Simulation summary

rhombohedral CaCd2ZnSe4 [#160] by GW (G0W0 from r2SCAN) → calculated smallest direct gap 1.941 eV
rhombohedral sodium lutetium sulfide [#166] by DD-RSH-CAM → calculated smallest direct gap 5.074 eV